Computed values

vdW-DF3-opt1 predicts that Mg5AuZn2 (space group I4/mcm, no. 140) has a formation energy of -0.24 eV per atom.

hybrid DFT (HSE06) gives BaGaGeSb3 (space group P21/m) (remark: doubtful: it includes the strain energy of another functional's geometry) a formation energy of -0.32 eV per atom.

hybrid DFT (HSE06) gives ZrIr2Si (space group Cmcm, no. 63) (remark: doubtful: it includes the strain energy of another functional's geometry) a formation energy of -1.09 eV per atom.

PET-MAD-S 1.6 (machine-learned potential) gives Ca6Zn5Sn (space group Immm) a formation energy of -0.34 eV per atom.

rev-vdW-DF2 gives NbCr2Se6 (space group C2/m, no. 12) a formation energy of -0.59 eV per atom.

DFT (r2SCAN) predicts that TaW3Mo4Ru4Pt4 (space group Immm, no. 71) has a formation energy of -0.23 eV per atom.

rVV10 gives Zr2Si (space group I4/mmm, no. 139) (remark: doubtful: it includes the strain energy of another functional's geometry) a formation energy of -0.61 eV per atom. Measurements on Zr2Si (tetragonal, I4/mcm) find a formation enthalpy of -208.5 kJ/mol.

N12 predicts that Ta4Nb3N7 (space group P-6m2, no. 187) has a formation energy of -1.11 eV per atom.

SevenNet-l3i5 (machine-learned potential) predicts that NaLiCa2In2F12 (space group P3) has a formation energy of -3.06 eV per atom.

SOGGA gives Rh5Cu (space group P4/mmm, no. 123) (remark: doubtful: it includes the strain energy of another functional's geometry) a formation energy of 0.05 eV per atom.

DFT (PBEsol) predicts that Ba4GaTaO8 (space group Cmmm, no. 65) has a formation energy of -2.81 eV per atom.

PET-OMAD-S+D3(BJ) (machine-learned potential) predicts that a two-dimensional structure of MgI2 (space group P3m1, no. 156) (number of layers: 1) has a formation energy of -1.32 eV per atom.

hybrid DFT (HSE06) gives Y5Ag (space group P4/mmm, no. 123) (remark: doubtful: it includes the strain energy of another functional's geometry) a formation energy of -0.06 eV per atom.

PET-OMAD-S+D3(BJ) (machine-learned potential) predicts that SrHBr2 (space group Pm, no. 6) has a formation energy of -1.83 eV per atom.

AM05 predicts that Mg3La3Cu3As5P (space group P31m) (remark: doubtful: it includes the strain energy of another functional's geometry) has a formation energy of -0.83 eV per atom.

PET-OMAD-S (machine-learned potential) predicts that In4Al2P3Sb3 (space group R3, no. 146) has a formation energy of -0.12 eV per atom.

hybrid DFT (HSE06) gives W2Mo5CrN8 (space group P3m1) a formation energy of -0.25 eV per atom.

DFT (r2SCAN) gives MgCdO2 (space group Pmmn, no. 59) a formation energy of -2.05 eV per atom.

rVV10 predicts that a two-dimensional structure of Hf4SSe6Te (space group Cm, no. 8) (number of layers: 1) has a formation energy of -1.16 eV per atom.

DFT (r2SCAN) predicts that InAl3P2As2 (space group Cm, no. 8) has a formation energy of -0.60 eV per atom.

rVV10 gives a sheet of Sc2PTe2 (space group R-3m) (1 layer) a formation energy of -1.04 eV per atom.

DFT (PBEsol) predicts that MgV2Rh3 (space group P4/mmm, no. 123) has a formation energy of -0.40 eV per atom.

DFT (r2SCAN) predicts that RuFeCoGa (space group F-43m, no. 216) has a formation energy of -0.23 eV per atom.

MACE-MPA-0 (machine-learned potential) gives ZrCoNi5Si6 (space group Cmm2, no. 35) a formation energy of -0.58 eV per atom.

vdW-DF-cx predicts that InAl3As3Sb (space group Cm, no. 8) (remark: doubtful: it includes the strain energy of another functional's geometry) has a formation energy of -0.29 eV per atom.

r2SCAN+D4 predicts that LaLu3O6 (space group Cm, no. 8) has a formation energy of -3.80 eV per atom.

DFT (r2SCAN) predicts that SrCuBi (space group P4/nmm, no. 129) has a formation energy of -0.57 eV per atom.

r2SCAN-L gives BeCdHgTe3 (space group Cm, no. 8) (remark: doubtful: it includes the strain energy of another functional's geometry) a formation energy of -0.33 eV per atom.

DFT-LDA gives RhNiAl2 (space group P4/mmm) (remark: doubtful: it includes the strain energy of another functional's geometry) a formation energy of -0.83 eV per atom.

BEEF-vdW gives Ta2RuPt (space group C2/m) (remark: doubtful: it includes the strain energy of another functional's geometry) a formation energy of -0.41 eV per atom.

DFT (PBEsol) gives MoIr2Co (space group I4/mmm, no. 139) a formation energy of -0.19 eV per atom.

DFT (r2SCAN) predicts that Sr2Pd6Sn (space group C2/m, no. 12) has a formation energy of -0.61 eV per atom.